Compound & System & Theory & Remark & Result \\
\hline
perovskite GdScO3 & (001) film at +3% biaxial strain, space group Cc, pseudocubic axes a ≤ b & GGA-PBEsol & not checked against measurements & mean polar displacement of Sc along a 0.147 Å; mean polar displacement of Sc along b 0.147 Å; mean polar displacement of Sc along c 0.122 Å; ionic polarization from formal charges 64.6 μC/cm² \\
perovskite BiScO3 & stress-free, space group R3c, pseudocubic axes a ≤ b ≤ c & GGA-PBEsol & not checked against measurements & mean polar displacement of Sc along a 0.159 Å; mean polar displacement of Sc along b 0.159 Å; mean polar displacement of Sc along c 0.159 Å \\